DFT results

1. Ca2GeS4 (Fddd): PBEsol formation enthalpy -1.39 eV per atom
2. Pb2SnSTe2 (P-3m1): SG4 (remark: doubtful: it includes the strain energy of another functional's geometry) formation enthalpy -0.36 eV per atom
3. Ca2ScCu9 (C2/m): r2SCAN+D3(BJ)-ATM formation enthalpy -0.11 eV per atom
4. In3Ga3SSe5 (Cm): mBEEF (remark: doubtful: it includes the strain energy of another functional's geometry) formation enthalpy -0.58 eV per atom